DFT results

| compound | space group | functional | width of hyperbolic range [eV] | mean interband ε2 from 800 to 2500 nm |
|---|---|---|---|---|
| tetragonal SrCuTe2Se4 | I-42m | r2SCAN+rVV10 | 0.00 | 32 |
| orthorhombic BaCu5In2 | Immm | DFT-r2SCAN | 0.00 | 45 |
| MgGa4Al | P-6m2 | DFT-r2SCAN | 0.00 | 71 |
| orthorhombic AgZn | Cmmm | DFT-r2SCAN | 0.00 | 7.7 |
| tetragonal La2NiPt3Zn4 | P-4m2 | DFT-r2SCAN | 0.00 | 46 |
| Ba4AsOTe | Cmcm | r2SCAN+rVV10 | 0.00 | 5.4 |
| hexagonal CuAl | P6/mmm | DFT-r2SCAN | 0.00 | 33 |
| monoclinic Y4Sb2AsS | P2/m | r2SCAN+rVV10 | 0.00 | 2.9 |
| tetragonal Eu2NiH6 | I4/mmm | DFT-r2SCAN | 0.36 | 11 |
| monoclinic Zn2In3Ga7 | P2/m | DFT-r2SCAN | 0.00 | 90 |
| orthorhombic Ga8Ge | Fmmm | DFT-r2SCAN | 0.00 | 82 |
| orthorhombic Ca2Au8Zn3Ga | C222 | DFT-r2SCAN | 0.00 | 42 |